breakdown of CH₂NH₂ already adsorbed on Co/Si-terminated CoSi(100) into CH₂* and NH₂* by harmonic transition-state theory on r²SCAN+rVV10//rev-vdW-DF2 (remark: the same calculation in rev-vdW-DF2 missed its lab check on barriers; the slab's lower magnetic state isn't used) -> 200 °C forward rate constant, log10(k/s⁻¹) 3.7, 300 °C forward rate constant, log10(k/s⁻¹) 5.5, 400 °C forward rate constant, log10(k/s⁻¹) 6.8
the gas-phase dissociative ionization e⁻ + tBuCOOH → (CH3)3CCO⁺ + OH + 2 e⁻, parent molecule: pivalic acid by ωB97M-V//ωB97X-D3(BJ) -> 0 K thermochemical limit for the reaction 11.03 eV
OH-terminated amorphous SiO₂ (4.1 OH nm⁻²), reaction Ru(tmm)(CO)3 → Ru(tmm)(CO)2* + CO (Ru(tmm)(CO)3 = tricarbonyl(trimethylenemethane)ruthenium) at a full inhibitor layer of butanoic acid (bound by nPrCOOH + OH* → C4H7O2* + H2O; 3.4 per nm²), less one molecule per cell,, slab cell with a surface area of 1.45 nm² by r²SCAN+rVV10 (remark: an unconfirmed saddle; one patch of a glass that a learned potential made; the slab has a lower form) -> Bader partial charge on the reacting O atom in the transition-state structure -1.47 e, Bader partial charge on the reacting Ru atom in the transition-state structure 0.87 e, Bader partial charge on the reacting C atom in the transition-state structure 1.16 e
surface-bound NO on the (101̄1) facet of ruthenium, lateral cell area: 0.93 nm² by rev-vdW-DF2 -> integral adsorption energy per adsorbate at 1.1 nm⁻² (negative if bound) -3.06 eV, integral adsorption energy per adsorbate at 3.2 nm⁻² (negative if bound) -3.07 eV, integral adsorption energy per adsorbate at 4.3 nm⁻² (negative if bound) -3.04 eV, integral adsorption energy per adsorbate at 7.6 nm⁻² (negative if bound) -2.88 eV, integral adsorption energy per adsorbate at 8.6 nm⁻² (negative if bound) -2.88 eV, integral adsorption energy per adsorbate at 9.7 nm⁻² (negative if bound) -2.85 eV